Mg2TaN3 (Cmc2_1), temperature: 300, grain: 1; r2SCAN; c-axis lattice thermal conductivity at 300 K from the Boltzmann transport equation with r2SCAN: 37.55 W m⁻¹ K⁻¹